Calculated properties

Formula, Case, Functional, Remark, Core-level Ni 2p3/2 binding-energy shift (relative to the substrate's own line) [eV]
"bare NiSi(010), in the setting Pnma, whose b is the shortest axis", "surface Ni atom (bonded to 5 Si, and to I of the adsorbate; 0.1 Å above the adsorbate-free surface's top heavy atom) beside reacted TiI4 (split into I2Ti (on Ni and Si), I (on Si) and I (on Ni)), coverage 0.89 per nm²", PBEsol ΔSCF on r²SCAN+rVV10 geometries, "its lab check passed, but had no case like this; the thin slab distorts; the surface is metastable, as it has a lower form; other products may be lower", -0.85